Simulation summary

GGA-PBEsol run on diffusion of the Ti vacancy along the Σ17 (410)[001] symmetric tilt grain boundary in rock-salt TiN (remark: not checked against measurements) finished: segregation energy from the same defect in bulk TiN (negative if bound) = -0.56 eV